Calculated properties

According to ωB97X-D3(BJ), the vapor-phase conversion of TiH$_3$I and SiH$_4$ into TiH$_4$ and SiH$_3$I by exchange of ligands has a bond length r(Ti–I) (reactant 1, reacting bond) of 2.51 Å, a Mayer bond order of the reacting Ti-I bond in the first reactant of 1.20, a Hirshfeld stockholder charge of the first reactant's titanium atom of 0.46 e, a length of the reacting Si–H bond in the second reactant of 1.48 Å, a Mayer bond order of the second reactant's reacting silicon–hydrogen bond of 0.96 and a Hirshfeld charge on Si in the second reactant of 0.29 e.